{"compound": "Fe₅Ni₆V", "space_group": "C2/m, monoclinic", "method": "r²SCAN", "mean Bader basin volume (V) [Å³]": 9.5, "mean Bader basin volume (Fe) [Å³]": 10.8, "mean Bader basin volume (Ni) [Å³]": 11.9}
{"compound": "CuPRb₂S₄", "space_group": "Fddd, orthorhombic", "method": "r2SCAN+rVV10", "mean Bader basin volume (Rb) [Å³]": 29.1, "mean Bader basin volume (Cu) [Å³]": 14.9, "mean Bader basin volume (P) [Å³]": 10.1, "mean Bader basin volume (S) [Å³]": 31.7}
{"compound": "Ag3BiTe4", "space_group": "Pmn21", "method": "r2SCAN+rVV10", "mean Bader basin volume (Ag) [Å³]": 25.1, "mean Bader basin volume (Bi) [Å³]": 32.8, "mean Bader basin volume (Te) [Å³]": 39.5}
{"compound": "Be₂F₇K₂", "space_group": "C2/m, monoclinic", "method": "r²SCAN", "mean Bader basin volume (K) [Å³]": 19.4, "mean Bader basin volume (Be) [Å³]": 1.3, "mean Bader basin volume (F) [Å³]": 15.5}
{"compound": "cubic antiperovskite GeOSr₃", "space_group": "Pm3̄m, cubic", "method": "r2SCAN+rVV10", "mean Bader basin volume (Sr) [Å³]": 20.1, "mean Bader basin volume (Ge) [Å³]": 50.8, "mean Bader basin volume (O) [Å³]": 15.7}
{"compound": "barium tellurite", "space_group": "P2₁, monoclinic", "method": "r²SCAN", "mean Bader basin volume (Ba) [Å³]": 25.4, "mean Bader basin volume (Te) [Å³]": 25.9, "mean Bader basin volume (O) [Å³]": 18.5}
{"compound": "N₅Zr₄", "space_group": "C2/m, monoclinic", "method": "r²SCAN", "mean Bader basin volume (Zr) [Å³]": 11.2, "mean Bader basin volume (N) [Å³]": 14.8}
{"compound": "AsHfZr", "space_group": "P6̄2m, hexagonal", "method": "r²SCAN", "mean Bader basin volume (Hf) [Å³]": 17.2, "mean Bader basin volume (Zr) [Å³]": 17.1, "mean Bader basin volume (As) [Å³]": 23.9}
{"compound": "Ra2LaIrO6", "space_group": "Fm-3m", "method": "r²SCAN", "mean Bader basin volume (Ra) [Å³]": 26.4, "mean Bader basin volume (La) [Å³]": 17.3, "mean Bader basin volume (Ir) [Å³]": 11.1, "mean Bader basin volume (O) [Å³]": 13.5}
{"compound": "barium bismuth tantalate", "space_group": "Cmc2₁, orthorhombic", "method": "r²SCAN", "mean Bader basin volume (Ba) [Å³]": 20.0, "mean Bader basin volume (Bi) [Å³]": 20.0, "mean Bader basin volume (Ta) [Å³]": 9.1, "mean Bader basin volume (O) [Å³]": 13.5}
{"compound": "HfRuAl", "space_group": "P-62m", "method": "r²SCAN", "mean Bader basin volume (Hf) [Å³]": 13.9, "mean Bader basin volume (Ru) [Å³]": 26.8, "mean Bader basin volume (Al) [Å³]": 9.2}
{"compound": "CoFe₄La₂O₁₅Sr₃", "space_group": "R3̄m, rhombohedral", "method": "r2SCAN+U", "mean Bader basin volume (Sr) [Å³]": 15.2, "mean Bader basin volume (La) [Å³]": 17.4, "mean Bader basin volume (Co) [Å³]": 7.0, "mean Bader basin volume (Fe) [Å³]": 6.7, "mean Bader basin volume (O) [Å³]": 11.6}
{"compound": "GeNbRu", "space_group": "Pnma, orthorhombic", "method": "r²SCAN", "mean Bader basin volume (Nb) [Å³]": 14.3, "mean Bader basin volume (Ru) [Å³]": 17.1, "mean Bader basin volume (Ge) [Å³]": 15.1}
{"compound": "FrNiO2", "space_group": "C2/m", "method": "r2SCAN+U", "mean Bader basin volume (Fr) [Å³]": 42.0, "mean Bader basin volume (Ni) [Å³]": 13.0, "mean Bader basin volume (O) [Å³]": 16.2}
{"compound": "RuTa₂Zr₂", "space_group": "I4/mmm, tetragonal", "method": "r²SCAN", "mean Bader basin volume (Zr) [Å³]": 14.7, "mean Bader basin volume (Ta) [Å³]": 20.3, "mean Bader basin volume (Ru) [Å³]": 23.1}
{"compound": "Hf3Pd2Zn3", "space_group": "P-62m", "method": "r²SCAN", "mean Bader basin volume (Hf) [Å³]": 14.8, "mean Bader basin volume (Pd) [Å³]": 21.4, "mean Bader basin volume (Zn) [Å³]": 18.5}
{"compound": "Cl₄LiRh", "space_group": "P2/m, monoclinic", "method": "r2SCAN+rVV10", "mean Bader basin volume (Li) [Å³]": 3.4, "mean Bader basin volume (Rh) [Å³]": 13.3, "mean Bader basin volume (Cl) [Å³]": 25.8}
{"compound": "Be₄Pt₅Zn", "space_group": "P4/mmm, tetragonal", "method": "r²SCAN", "mean Bader basin volume (Pt) [Å³]": 20.2, "mean Bader basin volume (Be) [Å³]": 1.9, "mean Bader basin volume (Zn) [Å³]": 10.6}
{"compound": "GeInO₃", "space_group": "P3̄1m, trigonal", "method": "r²SCAN", "mean Bader basin volume (In) [Å³]": 11.4, "mean Bader basin volume (Ge) [Å³]": 12.3, "mean Bader basin volume (O) [Å³]": 15.9}
{"compound": "Cr₄LiNiSe₈", "space_group": "F4̄3m, cubic", "method": "r²SCAN", "mean Bader basin volume (Li) [Å³]": 3.5, "mean Bader basin volume (Ni) [Å³]": 14.7, "mean Bader basin volume (Cr) [Å³]": 10.6, "mean Bader basin volume (Se) [Å³]": 27.9}
{"compound": "InMgRh₂", "space_group": "Fm3̄m, cubic", "method": "r²SCAN", "mean Bader basin volume (Mg) [Å³]": 5.2, "mean Bader basin volume (Rh) [Å³]": 20.8, "mean Bader basin volume (In) [Å³]": 15.6}
{"compound": "Ag₁₄SbZn", "space_group": "Amm2, orthorhombic", "method": "r²SCAN", "mean Bader basin volume (Ag) [Å³]": 17.5, "mean Bader basin volume (Zn) [Å³]": 14.5, "mean Bader basin volume (Sb) [Å³]": 21.8}
{"compound": "Bi2ZnVO6", "space_group": "P4mm", "method": "r2SCAN+U", "mean Bader basin volume (Bi) [Å³]": 18.9, "mean Bader basin volume (Zn) [Å³]": 10.1, "mean Bader basin volume (V) [Å³]": 7.7, "mean Bader basin volume (O) [Å³]": 13.0}
{"compound": "AlPO4", "space_group": "Cmcm", "method": "r²SCAN", "mean Bader basin volume (Al) [Å³]": 3.3, "mean Bader basin volume (P) [Å³]": 2.7, "mean Bader basin volume (O) [Å³]": 13.0}
{"compound": "GaH₂K", "space_group": "Cmcm, orthorhombic", "method": "r²SCAN", "mean Bader basin volume (K) [Å³]": 22.4, "mean Bader basin volume (Ga) [Å³]": 23.3, "mean Bader basin volume (H) [Å³]": 13.1}
{"compound": "O₅Te₂Tl₂", "space_group": "P2₁/c, monoclinic", "method": "r2SCAN+rVV10", "mean Bader basin volume (Tl) [Å³]": 28.6, "mean Bader basin volume (Te) [Å³]": 17.8, "mean Bader basin volume (O) [Å³]": 13.7}
{"compound": "C₁₂H₁₀Co₂O₁₁S₂", "space_group": "C2/c, monoclinic", "method": "r2SCAN+rVV10", "mean Bader basin volume (Co) [Å³]": 9.1, "mean Bader basin volume (H) [Å³]": 3.6, "mean Bader basin volume (C) [Å³]": 8.8, "mean Bader basin volume (O) [Å³]": 15.5, "mean Bader basin volume (S) [Å³]": 22.2}
{"compound": "Be₃Ge₃Mn₄O₁₂S", "space_group": "P4̄3n, cubic", "method": "r2SCAN+U", "mean Bader basin volume (Be) [Å³]": 1.4, "mean Bader basin volume (Mn) [Å³]": 13.1, "mean Bader basin volume (Ge) [Å³]": 7.9, "mean Bader basin volume (O) [Å³]": 15.6, "mean Bader basin volume (S) [Å³]": 35.1}
{"compound": "Al₂CuO₁₂Se₄", "space_group": "P2₁/c, monoclinic", "method": "r2SCAN+U+rVV10", "mean Bader basin volume (Cu) [Å³]": 10.2, "mean Bader basin volume (Al) [Å³]": 3.2, "mean Bader basin volume (Se) [Å³]": 15.7, "mean Bader basin volume (O) [Å³]": 14.0}
{"compound": "B₄Cr₂MnMo₃", "space_group": "Amm2, orthorhombic", "method": "r²SCAN", "mean Bader basin volume (Mo) [Å³]": 12.6, "mean Bader basin volume (Cr) [Å³]": 9.8, "mean Bader basin volume (Mn) [Å³]": 9.4, "mean Bader basin volume (B) [Å³]": 8.9}
{"compound": "AlCrRu₂", "space_group": "P4/mmm, tetragonal", "method": "r²SCAN", "mean Bader basin volume (Ru) [Å³]": 19.0, "mean Bader basin volume (Cr) [Å³]": 9.4, "mean Bader basin volume (Al) [Å³]": 5.0}
{"compound": "ClNd₃O₈Si₂", "space_group": "Pnma, orthorhombic", "method": "r²SCAN", "mean Bader basin volume (Nd) [Å³]": 16.5, "mean Bader basin volume (Si) [Å³]": 2.8, "mean Bader basin volume (O) [Å³]": 15.4, "mean Bader basin volume (Cl) [Å³]": 27.2}